First-principles data

K3Au3Sb2 in R-3m / r²SCAN+rVV10 with independent particles and r²SCAN+rVV10's gap, at long wavelengths / Δn(ω→0) in the IPA: 0.046 / index of refraction n(λ → ∞) at the independent-particle level: 3.38
ordered Sr0.75Ca0.25Br2 in Pm-3m / r²SCAN, of the electrons alone / birefringence: 0.000 / refr. index: 1.787
V7Pt in Im-3m / r²SCAN / mean atomic volume: 13 Å³ per atom
barium rhodium hydride (BaRhH2) in Cmcm / r²SCAN+rVV10 / maximum magnetic moment on an individual atom: 0.12 μ_B / magnetization: 0.04 T / absolute spin polarisation at the Fermi level: 25 % / energy gain of the FM state over the most stable alternative spin configuration: 5 meV per magnetic atom
GeF2 in P212121 / r²SCAN+D4 / total magnetic moment per atom: 0.0 μB/atom
cesium thallium chloride (CsTlCl2) in Fm-3m / HSE06 / computed VBM–CBM gap: 4.9 eV
InGaTeO6 in P312, gap: HSE06, wavelength: 1064, thickness: 500 / r²SCAN with independent particles and HSE06's gap, at 1064 nm / refractive index n at 1064 nm (below the direct band gap): 1.99 / optical birefringence at λ = 1064 nm (provided ħω is below the direct bandgap): 0.049
Ba5Se3Cl4 in R-3m / HSE06 / computed VBM–CBM gap: 3.7 eV